DFT results

Crystal & Space group & System & Theory & Calculated band gap [eV] & measured \\
\hline
Zn$_{3}$SeTe$_{2}$ & C222 & - & HSE06 hybrid DFT & 1.33 & - \\
MgBeMn$_{2}$Te$_{4}$ & Cm & ε_[010] = +4.5%, uniaxial & HSE06 hybrid DFT & 2.63 & - \\
Al$_2$InGaN$_4$ & C2/m & -0.75% [001] uniaxial strain & DFT (PBEsol) & 2.02 & - \\
Nb3Ru4In & R-3m & -0.75% biaxial strain in the (0001) plane & r2SCAN+D3(BJ)-ATM & 0.00 & - \\
In4BAs4Sb & R3m & - & HSE06 hybrid DFT & 0.00 & - \\
D022 NbAl3 & I4/mmm & - & TM & 0.00 & NbAl3 (tI8 (Al3Ti type), I4/mmm): band gap 0 eV (a metal, no gap) \\
NbPd$_{2}$Al & P6$_{3}$/mmc & - & AM05 & 0.00 & - \\
Ti2P2O9 & P21/c & -1.6% uniaxial strain along [010] & DD-RSH-CAM & 7.46 & - \\